Computed values

r2SCAN molecular dynamics run on rearranged form of bare monoclinic HfO2(001), then modified (O replaced by 2 F: 2.8 per nm²), recoil ejection of HfF2 from the surface, kick along the outward normal to the group HfF2 as a whole with ligands that it shared with its neighbours, which has 4 Hf-O and 2 F-Hf bonds to the surface and whose Hf lies 1.21 Å below the highest atom, 1.06 nm² cell at 0 K (remark: not checked against measurements) finished: outward kinetic energy left to the HfF2O once it has escaped (estimated after a recoil of 21.6 eV) = 2.07 eV, outward kinetic energy left to the HfF2O once it has escaped (estimated after a recoil of 22.73 eV) = 5.22 eV, outward kinetic energy left to the HfF2O once it has escaped (estimated after a recoil of 25.16 eV) = 8.87 eV